Task: estimate the LAK on r2SCAN geometries result for GaAlAs2 (P-4m2) with Te on 1.56% of the As sites (3.4×10²⁰ cm⁻³) (ordered alloy, periodic array of neutral dopants, at the undoped r2SCAN lattice, no spin-orbit coupling) (remark: not checked against measurements; the sampled k-points may miss some valleys).
Answer: Fermi level relative to the conduction band minimum of the undoped host at the same electron concentration with a jellium background 0.313 eV

Q: What does LAK on r2SCAN geometries give for cubic SrTiO3 (Pm-3m) with Ta on 12.5% of the Ti sites (2.1×10²¹ cm⁻³) (periodic array of neutral dopants, at the undoped r2SCAN lattice, no spin-orbit coupling) (remark: not checked against measurements; forms that distort the whole host were lower)?
A: The rigid-band Fermi level above the CBM of the pristine host at the same electron density is 0.214 eV and the N(E_F) of the undoped host with rigid bands filled to the same electron concentration is 1.7e+22 per eV per cm³.

Q: What does HSE06 on r2SCAN geometries give for zinc-blende SiC (3C, F-43m) with 3.12% S substitution on the C sublattice (1.5×10²¹ dopants/cm³) (periodic array of neutral dopants, at the undoped r2SCAN lattice, no spin-orbit coupling) (remark: not checked against measurements; the Fermi level is uncertain)?
A: The E_F − E_CBM is 0.827 eV.

Q: What does TASK on r2SCAN geometries give for InN in the P63mc structure containing 4.5×10²⁰ selenium impurities per cubic centimeter on 1.39% of the nitrogen lattice positions (periodic array of neutral dopants, at the undoped r2SCAN lattice, no spin-orbit coupling) (remark: not checked against measurements)?
A: The rigid-band Fermi level above the CBM of the pristine host at the same electron density is 1.173 eV and the N(E_F) of the undoped host with rigid bands filled to the same electron concentration is 9.7e+20 per eV per cm³.

Q: What does r²SCAN give for Zn2SnO4 (P4122) with Sb on 3.12% of the Zn sites (7.7×10²⁰ cm⁻³) (periodic array of neutral dopants, site beside 4 O, at the undoped r2SCAN lattice, site symmetry 2, no spin-orbit coupling) (remark: not checked against measurements)?
A: The Fermi level relative to the conduction band minimum of the undoped host at the same electron concentration with a jellium background is 0.969 eV.

Q: What does LAK on r2SCAN geometries give for AlP:Sn (F-43m, [Sn] = 1.5×10²¹ cm⁻³, 6.25% of the Al sublattice) (periodic array of neutral dopants, at the undoped r2SCAN lattice, no spin-orbit coupling) (remark: not checked against measurements; the Fermi level is uncertain)?
A: The E_F − E_CBM is 0.410 eV.

Q: What does r2SCAN on r2SCAN+rVV10 geometries give for Mo-site-doped 2H-MoS2 (P63/mmc) with an atomic ratio Re/(Mo + Re) of 4.17% (7.7×10²⁰ cm⁻³) (bulk layered crystal, periodic array of neutral dopants, at the undoped r2SCAN+rVV10 lattice, no spin-orbit coupling) (remark: not checked against measurements)?
A: The rigid-band Fermi level above the CBM of the pristine host at the same electron density is 0.105 eV and the N(E_F) of the undoped host with rigid bands filled to the same electron concentration is 1.4e+22 per eV per cm³.

Task: estimate the r²SCAN result for MgZnO2, Pmc2₁ phase, with 6.25% of Mg replaced by Mo (1.3 × 10^21 cm^-3) (ordered alloy, periodic array of neutral dopants, at the undoped r2SCAN lattice, site symmetry 1, no spin-orbit coupling) (remark: not checked against measurements; another form is close in energy, and other methods may prefer it).
Answer: Fermi level relative to the conduction band minimum of the undoped host at the same electron concentration with a jellium background 1.101 eV

Task: estimate the HSE06 on r2SCAN geometries result for diamond (Fd-3m) with Sb on 0.781% of the C sites (1.4×10²¹ cm⁻³) (periodic array of neutral dopants, at the undoped r2SCAN lattice, no spin-orbit coupling) (remark: not checked against measurements).
Answer: E_F − E_CBM 0.254 eV

Q: What does LAK on r2SCAN geometries give for α-Ga2O3 (R-3c) containing 1.3×10²¹ cm⁻³ substitutional Ge on Ga sites (3.12% site fraction) (periodic array of neutral dopants, at the undoped r2SCAN lattice, no spin-orbit coupling) (remark: not checked against measurements)?
A: The rigid-band Fermi level above the CBM of the pristine host at the same electron density is 1.258 eV and the N(E_F) of the undoped host with rigid bands filled to the same electron concentration is 2e+21 per eV per cm³.

Task: estimate the HSE06 on r2SCAN geometries result for cubic ZnS (F-43m) with Cl on 6.25% of the S sites (1.6×10²¹ cm⁻³) (periodic array of neutral dopants, at the undoped r2SCAN lattice, no spin-orbit coupling) (remark: not checked against measurements).
Answer: rigid-band Fermi level above the CBM of the pristine host at the same electron density 1.219 eV and N(E_F) of the undoped host with rigid bands filled to the same electron concentration 6.5e+21 per eV per cm³

Q: What does TASK on r2SCAN geometries give for S-doped InSb (F-43m, 4.5×10²⁰ cm⁻³, 3.12% of Sb sites substituted) (periodic array of neutral dopants, at the undoped r2SCAN+rVV10 lattice, no spin-orbit coupling) (remark: not checked against measurements; the sampled k-points may miss some valleys)?
A: The Fermi level relative to the conduction band minimum of the undoped host at the same electron concentration with a jellium background is 0.991 eV.

Task: estimate the r²SCAN result for ZnO in the P63mc structure containing 5.9×10²⁰ bismuth impurities per cubic centimeter on 1.39% of the zinc lattice positions (periodic array of neutral dopants, at the undoped r2SCAN lattice, no spin-orbit coupling) (remark: not checked against measurements).
Answer: rigid-band Fermi level above the CBM of the pristine host at the same electron density 0.869 eV and N(E_F) of the undoped host with rigid bands filled to the same electron concentration 1.4e+21 per eV per cm³

Task: estimate the r²SCAN result for rhombohedral InGaZnO4 (R3m) with Ta substituting for 11.1% of the Ga (1.4×10²¹ dopants per cm³) (crystal with Ga and Zn in separate layers, periodic array of neutral dopants, at the undoped r2SCAN lattice, site symmetry m, no spin-orbit coupling) (remark: not checked against measurements; another form is close in energy, and other methods may prefer it).
Answer: rigid-band Fermi level above the CBM of the pristine host at the same electron density 1.875 eV and N(E_F) of the undoped host with rigid bands filled to the same electron concentration 3.1e+21 per eV per cm³

Q: What does TASK on r2SCAN geometries give for Zn2SnO4 (P4122) with Si on 6.25% of the Zn sites (1.5×10²¹ cm⁻³) (periodic array of neutral dopants, site beside 4 O, at the undoped r2SCAN lattice, site symmetry 2, no spin-orbit coupling) (remark: not checked against measurements; another form is close in energy, and other methods may prefer it)?
A: The rigid-band Fermi level above the CBM of the pristine host at the same electron density is 1.801 eV and the N(E_F) of the undoped host with rigid bands filled to the same electron concentration is 3.8e+21 per eV per cm³.

Q: What does LAK on r2SCAN geometries give for wurtzite CdSe (P63mc) with Br on 2.78% of the Se sites (4.9×10²⁰ cm⁻³) (periodic array of neutral dopants, at the undoped r2SCAN+rVV10 lattice, no spin-orbit coupling) (remark: not checked against measurements)?
A: The Fermi level relative to the conduction band minimum of the undoped host at the same electron concentration with a jellium background is 1.017 eV.

Q: What does LAK on r2SCAN geometries give for ZnO in the P63mc structure containing 5.9×10²⁰ bromine impurities per cubic centimeter on 1.39% of the oxygen lattice positions (periodic array of neutral dopants, at the undoped r2SCAN lattice, no spin-orbit coupling) (remark: not checked against measurements)?
A: The Fermi level relative to the conduction band minimum of the undoped host at the same electron concentration with a jellium background is 0.836 eV.

Task: estimate the HSE06 on r2SCAN geometries result for Br-doped CdTe (F-43m, 4.5×10²⁰ cm⁻³, 3.12% of Te sites substituted) (periodic array of neutral dopants, at the undoped r2SCAN+rVV10 lattice, no spin-orbit coupling) (remark: not checked against measurements; the Fermi level is uncertain; the sampled k-points may miss some valleys).
Answer: E_F − E_CBM 1.013 eV

Task: estimate the LAK on r2SCAN geometries result for AlP:Se (F-43m, [Se] = 1.5×10²¹ cm⁻³, 6.25% of the P sublattice) (periodic array of neutral dopants, at the undoped r2SCAN lattice, no spin-orbit coupling) (remark: not checked against measurements).
Answer: E_F − E_CBM 0.453 eV

Task: estimate the LAK on r2SCAN geometries result for GaP:Se (F-43m, [Se] = 1.5×10²¹ cm⁻³, 6.25% of the P sublattice) (periodic array of neutral dopants, at the undoped r2SCAN lattice, no spin-orbit coupling) (remark: not checked against measurements; the sampled k-points may miss some valleys).
Answer: Fermi level relative to the conduction band minimum of the undoped host at the same electron concentration with a jellium background 0.306 eV

Task: estimate the LAK on r2SCAN geometries result for Zn2SnO4 (P4122) containing 7.7×10²⁰ cm⁻³ substitutional Cl on O sites (1.56% site fraction) (periodic array of neutral dopants, site beside 3 Zn and 1 Sn, at the undoped r2SCAN lattice, no spin-orbit coupling) (remark: not checked against measurements).
Answer: Fermi level relative to the conduction band minimum of the undoped host at the same electron concentration with a jellium background 0.947 eV

Task: estimate the LAK on r2SCAN geometries result for S-doped AlAs (F-43m, 6.8×10²⁰ cm⁻³, 3.12% of As sites substituted) (periodic array of neutral dopants, at the undoped r2SCAN lattice, no spin-orbit coupling) (remark: not checked against measurements).
Answer: E_F − E_CBM 0.292 eV

Q: What does HSE06 on r2SCAN geometries give for BP:Ge (F-43m, [Ge] = 1.3×10²¹ cm⁻³, 3.12% of the B sublattice) (periodic array of neutral dopants, at the undoped r2SCAN lattice, no spin-orbit coupling) (remark: not checked against measurements)?
A: The Fermi level relative to the conduction band minimum of the undoped host at the same electron concentration with a jellium background is 0.312 eV.

Task: estimate the HSE06 on r2SCAN geometries result for cubic BN (F-43m) with Si on 3.12% of the B sites (2.7×10²¹ cm⁻³) (periodic array of neutral dopants, at the undoped r2SCAN lattice, no spin-orbit coupling) (remark: not checked against measurements).
Answer: E_F − E_CBM 0.774 eV

Task: estimate the r²SCAN result for Si-doped InSb (F-43m, 4.5×10²⁰ cm⁻³, 3.12% of In sites substituted) (periodic array of neutral dopants, at the undoped r2SCAN+rVV10 lattice, no spin-orbit coupling) (remark: not checked against measurements; the sampled k-points may miss some valleys).
Answer: Fermi level relative to the conduction band minimum of the undoped host at the same electron concentration with a jellium background 0.938 eV

Task: estimate the r2SCAN on r2SCAN+rVV10 geometries result for γ-InSe (R3m) with Si on 6.25% of the In sites (1.1×10²¹ cm⁻³) (bulk layered crystal, periodic array of neutral dopants, site beside 3 Se and 1 In (in its layer's upper half, along z), at the undoped r2SCAN+rVV10 lattice, site symmetry 3m, no spin-orbit coupling) (remark: not checked against measurements; another form is close in energy, and other methods may prefer it; the sampled k-points may miss some valleys).
Answer: Fermi level relative to the conduction band minimum of the undoped host at the same electron concentration with a jellium background 0.853 eV

Task: estimate the r²SCAN result for cubic ZnS (F-43m) with I/(I+S) = 1.56% (4.0×10²⁰ cm⁻³) (periodic array of neutral dopants, at the undoped r2SCAN lattice, no spin-orbit coupling) (remark: not checked against measurements).
Answer: E_F − E_CBM 0.724 eV

Task: estimate the HSE06 on r2SCAN geometries result for MgZnO2 (Pmc21) with Hf on 6.25% of the Mg sites (1.3×10²¹ cm⁻³) (ordered alloy, periodic array of neutral dopants, at the undoped r2SCAN lattice, no spin-orbit coupling) (remark: not checked against measurements).
Answer: rigid-band Fermi level above the CBM of the pristine host at the same electron density 1.589 eV and N(E_F) of the undoped host with rigid bands filled to the same electron concentration 3.3e+21 per eV per cm³

Q: What does r²SCAN give for S-doped InSb (F-43m, 9.0×10²⁰ cm⁻³, 6.25% of Sb sites substituted) (periodic array of neutral dopants, at the undoped r2SCAN+rVV10 lattice, no spin-orbit coupling) (remark: not checked against measurements; the sampled k-points may miss some valleys)?
A: The Fermi level relative to the conduction band minimum of the undoped host at the same electron concentration with a jellium background is 1.076 eV.

Task: estimate the TASK on r2SCAN geometries result for ZnO in the P63mc structure containing 5.9×10²⁰ iodine impurities per cubic centimeter on 1.39% of the oxygen lattice positions (periodic array of neutral dopants, at the undoped r2SCAN lattice, no spin-orbit coupling) (remark: not checked against measurements).
Answer: rigid-band Fermi level above the CBM of the pristine host at the same electron density 0.789 eV and N(E_F) of the undoped host with rigid bands filled to the same electron concentration 1.4e+21 per eV per cm³

Q: What does r²SCAN give for Br-doped ZnTe (F-43m, 5.6×10²⁰ cm⁻³, 3.12% of Te sites substituted) (periodic array of neutral dopants, at the undoped r2SCAN+rVV10 lattice, no spin-orbit coupling) (remark: not checked against measurements)?
A: The rigid-band Fermi level above the CBM of the pristine host at the same electron density is 0.576 eV and the N(E_F) of the undoped host with rigid bands filled to the same electron concentration is 3.6e+21 per eV per cm³.

Q: What does LAK on r2SCAN geometries give for cubic SrTiO3 (Pm-3m) with Cl on 4.17% of the O sites (2.1×10²¹ cm⁻³) (periodic array of neutral dopants, at the undoped r2SCAN lattice, no spin-orbit coupling) (remark: not checked against measurements; forms that distort the whole host were lower)?
A: The rigid-band Fermi level above the CBM of the pristine host at the same electron density is 0.214 eV and the N(E_F) of the undoped host with rigid bands filled to the same electron concentration is 1.7e+22 per eV per cm³.